Computed values

r2SCAN+rVV10 run on Cu(110) (clean surface), inhibitor layer of butanethiol (bound by BuSH → C4H9S* + ½ H2), 1.08 nm² cell (remark: this method missed its lab check on layers' densities and losses) finished: reaction energy per added molecule (from 5.6 to 6.5 per nm²) = -0.21 eV
HSE06-D3(BJ)//r2SCAN+rVV10 run on amorphous Si3N4 with 4.3 NH2 and 4.3 NH per nm², inhibitor layer of iodoethane (bound by EtI + H* → C2H5* + HI), 1.16 nm² cell (remark: r2SCAN+rVV10 missed its lab check on layers' densities and losses; one patch of a glass that a learned potential made; the slab has a lower form; this layer may not form) finished: reaction energy per added molecule (from 0 to 0.9 per nm²) = 0.11 eV, reaction energy per added molecule (from 0.9 to 1.7 per nm²) = 0.16 eV, reaction energy per added molecule (from 1.7 to 2.6 per nm²) = 0.20 eV, reaction energy per added molecule (from 2.6 to 3.4 per nm²) = 0.16 eV, reaction energy per added molecule (from 3.4 to 4.3 per nm²) = 0.10 eV
BEEF-vdW on rev-vdW-DF2 geometries run on bare TiN(100), ordered monolayer of the thiol C2H6S (R-SH → RS* + ½ H2, R = ethyl) (remark: not checked against measurements; a small difference, which magnifies errors) finished: reaction energy per added molecule (on going from 3.20 to 3.74 per nm², negative if favourable) = -0.8 eV, reaction energy per added molecule (on going from 3.74 to 4.48 per nm², negative if favourable) = -1.1 eV
r2SCAN+rVV10 run on methylated a-SiO2 (SiOCH model) with 2.8 Si-CH3 and 1.4 OH per nm², inhibitor layer of butyl(dimethylamino)dimethylsilane (bound by SiMe2(nBu)(NMe2) + H* → SiC6H15* + C2H7N), 1.45 nm² cell (remark: this method missed its lab check on layers' densities and losses; another form might fill its gaps; one patch of a glass that a learned potential made; the slab may have a lower form) finished: reaction energy per added molecule (from 0 to 0.7 per nm²) = -1.28 eV, reaction energy per added molecule (from 0.7 to 1.4 per nm²) = 0.18 eV
optB88-vdW on rev-vdW-DF2 geometries run on adsorbate-free Ru(0001) surface, ordered monolayer of the thiol C6H6S (R-SH → RS* + ½ H2, R = phenyl) (remark: not checked against measurements; a small difference, which magnifies errors) finished: reaction energy per added molecule (on going from 3.17 to 3.97 per nm², negative if favourable) = -2.0 eV, reaction energy per added molecule (on going from 3.97 to 4.54 per nm², negative if favourable) = -2.3 eV
r2SCAN+rVV10 on rev-vdW-DF2 geometries run on bare rutile TiO2(110), ordered monolayer of the phosphonic acid C12H27O3P (R-PO(OH)2 → RPO3H* + H*, R = dodecyl, H* on a surface anion) (remark: not checked against measurements; sensitive to the slab's thickness; a small difference, which magnifies errors; at one density or more, not every molecule is bonded to the surface; at one density or more, protons moved, so the layer isn't quite the equation's product) finished: reaction energy per added molecule (on going from 3.49 to 5.23 per nm², negative if favourable) = -1.9 eV
optB88-vdW//r2SCAN+rVV10 run on Pt(111) (clean surface), inhibitor layer of acetylacetone (enol) (bound by Hacac → C5H7O2* + ½ H2), 1.67 nm² cell (remark: r2SCAN+rVV10 missed its lab check on layers' densities and losses; the first product reacted further) finished: reaction energy per added molecule (from 0 to 0.6 per nm²) = -1.07 eV, reaction energy per added molecule (from 0.6 to 1.2 per nm²) = -1.07 eV, reaction energy per added molecule (from 1.2 to 1.8 per nm²) = -1.00 eV, reaction energy per added molecule (from 1.8 to 2.4 per nm²) = -0.80 eV, reaction energy per added molecule (from 2.4 to 3 per nm²) = -0.27 eV
RPBE//r2SCAN+rVV10 run on W(110) (clean surface), inhibitor layer of pyridine (bound by pyridine → C5H4N* + ½ H2), 1.48 nm² cell (remark: r2SCAN+rVV10 missed its lab check on layers' densities and losses) finished: reaction energy per added molecule (from 4 to 4.7 per nm²) = 0.12 eV, reaction energy per added molecule (from 4.7 to 5.4 per nm²) = 2.62 eV
rev-vdW-DF2 run on H–Si(111) (one H on each surface Si), ordered monolayer of the alkene C8H8 (Si-H* + R-CH=CH2 → Si-CH2CH2R*, R = phenyl) (remark: not checked against measurements; a small difference, which magnifies errors) finished: reaction energy per added molecule (on going from 3.13 to 3.91 per nm², negative if favourable) = -2.1 eV, reaction energy per added molecule (on going from 3.91 to 5.21 per nm², negative if favourable) = -0.5 eV
rev-vdW-DF2//r2SCAN+rVV10 run on amorphous HfO2 with 6.7 OH/nm², inhibitor layer of ethanethiol (bound by EtSH + OH* → C2H5S* + H2O), 1.19 nm² cell (remark: r2SCAN+rVV10 missed its lab check on layers' densities and losses; one patch of a glass that a learned potential made) finished: reaction energy per added molecule (from 0 to 0.8 per nm²) = 0.06 eV, reaction energy per added molecule (from 0.8 to 1.7 per nm²) = 0.05 eV, reaction energy per added molecule (from 1.7 to 2.5 per nm²) = -0.13 eV, reaction energy per added molecule (from 2.5 to 3.3 per nm²) = 0.19 eV, reaction energy per added molecule (from 3.3 to 4.2 per nm²) = 0.56 eV
r2SCAN+rVV10 on rev-vdW-DF2 geometries run on adsorbate-free Au(111) surface, ordered monolayer of the thiol C7H8S (R-SH → RS* + ½ H2, R = benzyl) (remark: not checked against measurements; without the metal adatoms that real thiolates bind; without the herringbone reconstruction; a small difference, which magnifies errors) finished: reaction energy per added molecule (on going from 3.43 to 3.92 per nm², negative if favourable) = -0.9 eV, reaction energy per added molecule (on going from 3.92 to 4.58 per nm², negative if favourable) = -1.5 eV
ωB97M-V//r2SCAN+rVV10 run on amorphous Al2O3 with 7.2 OH/nm², inhibitor layer of 1-octanethiol (bound by OctSH + OH* → C8H17S* + H2O), 1.11 nm² cell (remark: r2SCAN+rVV10 missed its lab check on layers' densities and losses; one patch of a glass that a learned potential made; the slab has a lower form) finished: reaction energy per added molecule (from 0 to 0.9 per nm²) = -0.42 eV, reaction energy per added molecule (from 0.9 to 1.8 per nm²) = -0.26 eV, reaction energy per added molecule (from 1.8 to 2.7 per nm²) = -0.23 eV, reaction energy per added molecule (from 2.7 to 3.6 per nm²) = -0.23 eV